Computed values

Q: What does r2SCAN ΔSCF on r2SCAN+rVV10 geometries give for a Cr atom (in C5CrO5; bonded to 5 C, and to 2 Cu of the surface) of reacted Cr(CO)6 (split into C5CrO5 (on Cu) and CO (on Cu)) on adsorbate-free Cu(111) (1.14 nm⁻² coverage) (remark: not checked against measurements; other products may be lower; less sure for a transition metal in a compound)?
A: The Cr 2p3/2 binding energy shift relative to Cr bonded to 6 C in gas-phase Cr(CO)<sub>6</sub>, with the work function of the adsorbate-free surface added is -2.48 eV, the Cr 2p3/2 binding-energy shift excluding final-state relaxation, with the pre-adsorption surface work function added (reference: Cr bonded to 6 C in gas-phase Cr(CO)<sub>6</sub>) is -0.01 eV and the core-hole relaxation component of the chromium 2p3/2 binding energy shift relative to Cr bonded to 6 C in an isolated Cr(CO)<sub>6</sub> molecule, vacuum-aligned by adding the work function of the adsorbate-free slab is -2.47 eV.